Simulation summary

Q: What does binary-encounter-Bethe (BEB) theory on Hartree-Fock orbitals with an ωB97M-V threshold give for gaseous GaMe(PH3) (name: methyl(phosphine)gallium) (remark: this method missed its lab check)?
A: The peak total electron-impact ionization cross section is 11.7 Å².

Task: estimate the r2SCAN meta-GGA result for the P$_\text{N}$–V$_\text{N}$ pair in wurtzite gallium nitride [P6$_{3}$mc, hexagonal] (charge -1, Cs symmetry, local vibrational mode: the 2nd highest of 3, in a phonon gap) (remark: its lab check passed, but had no case like this).
Answer: harmonic wavenumber 441 cm-1